Computed values

r2SCAN+U predicts that NiSi₂O₅ (P1̄) has a net magnetic moment of 0.00 μB per atom.
r2SCAN+rVV10 predicts that CdGeN2 (P41212) has a formation energy of -0.12 eV per atom.
r2SCAN meta-GGA predicts that Co₃Pt₄Sb (P4/mmm) has a density of 15.50 g/cm³, an energy above competing phases of 83 meV/atom, a cohesive energy of 5.06 eV/atom and a states at Fermi level of 0.41 per eV per atom.
r2SCAN meta-GGA gives ZnAlMoS4 (Imm2) a density of 4.10 g/cm³, an energy above competing phases of 76 meV/atom and a cohesive energy of 4.20 eV/atom.